1. monoclinic trinickel tetraselenide: r2SCAN+rVV10 shear modulus 39 GPa, Young's modulus (Y) 101 GPa
2. LaNiRuP2 (I-4m2): DFT (r2SCAN) shear modulus 43 GPa, Young's modulus (Y) 114 GPa
3. NiMn5O12 (Cmmm): r2SCAN+U enthalpy of formation -1.62 eV/atom
4. Bi6Mo2TeO18 (Pc): r2SCAN, an upper bound polar well depth 1.4 meV per atom, barrier height ΔE for switching the polarization from +P to −P 22.8 meV per atom
5. InSb3S6 (C2/m): hybrid DFT (HSE06) computed band gap 1.01 eV
6. ZnTa2O6 (R3): r2SCANh static dielectric constant ε_0 50.7; vs experimental value: ZnTa2O6 (Pbcn): static permittivity = 38 (ceramic, at microwave frequency)
7. KBaGeNbO6 (F-43m): DFT (r2SCAN) shear modulus 119 GPa, Young's modulus (Y) 294 GPa
8. Be8BC3 (Pm-3m): phonons alone in r2SCAN, at 300 K r2SCAN electron mean free path at 300 K 18.3 nm